Compound & Space group & Case & Functional & E$_{surf}$ [J/m^2] \\
\hline
Y$_3$Au$_4$Ga$_7$(100) surface & C2/m & - & DFT (r2SCAN) & 1.13 \\
RhBr3 & P63/mcm & (11-20) surface & r2SCAN+U+rVV10 & 0.15 \\